First-principles data

amorphous SiO2 surface bearing 4.1 OH groups per nm², reaction O-H* + Ru(EtCp)2 → O-Ru(EtCp)* + EtCpH (Ru(EtCp)2 = bis(ethylcyclopentadienyl)ruthenium) at a full inhibitor layer of 2,2,6,6-tetramethyl-3,5-heptanedione (enol) (bound by Hthd + OH* → C11H19O2* + H2O; 1.4 per nm²), 1.45 nm² surface unit cell | r2SCAN+rVV10 (remark: one patch of a glass that a learned potential made; the reference layer relaxed to a lower form; the slab has a lower form) | Bader charge of the reacting O atom at the transition state: -1.54 e | Bader charge of the reacting H atom at the transition state: 0.26 e | Bader charge of the reacting Ru atom at the transition state: 0.79 e | Bader charge of the reacting C atom at the transition state: -0.14 e